Calculated properties

Task: estimate the vdW-DF-cx result for BeSnO2 (space group I-42d).
Answer: mean electron mass 0.47 m_e

Task: estimate the r2SCAN+rVV10 result for HfZrS4 (space group P2/m) (under biaxial strain of +2% in the (100) plane, other dimensions fixed) (remark: doubtful).
Answer: mean electron mass 0.69 m_e

Task: estimate the r²SCAN result for MgCo2O4 (space group Pmmn).
Answer: mean electron mass 1.15 m_e

Q: What does GGA-PBEsol give for BaPbSr2Hf4O12 (space group I4/mmm) ((001) in-plane biaxial strain of +1%)?
A: The mean electron mass is 0.77 m_e.

Q: What does LAK give for TiZrO4 (space group R-3m) (under 10 GPa) (remark: doubtful)?
A: The mean electron mass is 2.09 m_e.

Task: estimate the r²SCAN result for Sr2AlTaO6 (space group P4/mmm) (+1.5% biaxial strain in the (110) plane, other dimensions held) (remark: doubtful).
Answer: mean electron mass 0.44 m_e

Task: estimate the GGA-PBE result for CdZnS2 (space group P3m1) (under biaxial strain of +2.4% in the (10-10) plane, other dimensions fixed).
Answer: mean electron mass 0.13 m_e

Q: What does PBE+D4 give for AlPO4 (space group P63mc) (-1.2% biaxial strain in the (0001) plane)?
A: The mean electron mass is 0.65 m_e.